{"compound": "amorphous-phase InGaZnO4", "system": "O atom (bonded to 1 In and 2 Ga; 3.06 Å from the defect) at an O vacancy (charge +2; the missing O was bonded to 3 In and 1 Zn; nearest metals In at 2.1 Å, Zn at 2.2 Å, In at 2.4 Å, In at 2.9 Å and Ga at 3.0 Å)", "method": "LAK on r2SCAN geometries", "remark": "such values missed their lab check; a learned potential made the glass", "C_Q(¹⁷O) [MHz]": 5.28}